First-principles data

With DFT-PBE, we obtain for LaTh2 in P6/mmm a total magnetic moment per atom of 0.0 Bohr magnetons per atom.
Calculations on KEuO2 in R-3m with r2SCAN, with faces that a learned potential relaxed and DFT didn't yield an E_f (5 nm NP, from slabs relaxed by MLIP, not DFT) of -2.458 eV atom⁻¹.